With r²SCAN, we obtain for ordered Hg₀.₄Zn₀.₆S (No. 160) (ε_[112̄0] = +2%, uniaxial) (remark: without LO-TO splitting) an ω_max(Γ) of 335 cm⁻¹. Calculations on Sc₄GaB₃O₁₂ (No. 2) with GGA-PBEsol (remark: without LO-TO splitting) yield an ω_max(Γ) of 1917 cm⁻¹. With r²SCAN, we obtain for ordered In₀.₂₅Al₀.₇₅As₀.₂₅Sb₀.₇₅ (No. 8) (at p = 3 GPa) (remark: without LO-TO splitting) an ω_max(Γ) of 370 cm⁻¹. With GGA-PBEsol, we obtain for Al₃PAs₂ (No. 44) (remark: without LO-TO splitting) an ω_max(Γ) of 417 cm⁻¹. With r²SCAN, we obtain for ordered Ge₀.₇₅Sn₀.₂₅ (No. 164) (remark: without LO-TO splitting) an ω_max(Γ) of 278 cm⁻¹. With EAM (force field), we obtain for Ta2Cu (I4/mmm) (on the lattice of Ta2Pt) (remark: doubtful: it relaxed to a cell whose proportions differ from the given one's by over 8%; without LO-TO splitting) an ω_max(Γ) of 123 cm⁻¹. Calculations on Cd₂SiTe₄ (No. 121) with GGA-PBEsol (remark: without LO-TO splitting) yield an ω_max(Γ) of 359 cm⁻¹. With MACE-MPA-0 (machine-learned potential), we obtain for Zr₆ScGa₂N₃ (No. 12) (remark: without LO-TO splitting) an ω_max(Γ) of 472 cm⁻¹. Calculations on ordered HgS₀.₄Se₀.₂Te₀.₄ (No. 12) with r²SCAN (remark: without LO-TO splitting) yield an ω_max(Γ) of 212 cm⁻¹. Calculations on Sn₃Si₁₁ (No. 119) with GGA-PBEsol (remark: without LO-TO splitting) yield an ω_max(Γ) of 470 cm⁻¹. With HSE, we obtain for Nb₂Co (No. 140) (biaxially strained by +3% in the (110) plane) (remark: without LO-TO splitting) an ω_max(Γ) of 285 cm⁻¹. With HSE, we obtain for PtGeSi (No. 189) (remark: without LO-TO splitting) an ω_max(Γ) of 339 cm⁻¹.